Simulation summary

Hf2NiAl3(02-21) surface [No. 166]
functional: r2SCAN
remark: on (02−21), with the saddle 1.81 eV below the gas
barrier to splitting gaseous CO in r2SCAN: 0.00 eV